Q: What does DFT-PBE give for fluorite-type CoSi2 in Fm-3m (remark: doubtful: it includes the strain energy of another functional's geometry)?
A: The formation energy is -0.42 eV per atom.
As measured, it has a formation enthalpy of -24.6 kcal/mol (298 K).